r2SCAN predicts that AgYS2 (Amm2) (remark: doubtful) has an orientationally averaged effective hole mass (harmonic average) of 1.554 mₑ. Experiment gives CaO6Cl2 (phase not stated) a formation enthalpy of -757 kJ/mol (single crystal, 298 K). r2SCAN gives CaO₆Cl₂ (C2/c) (remark: doubtful) a ΔE_f of -0.8 eV/atom.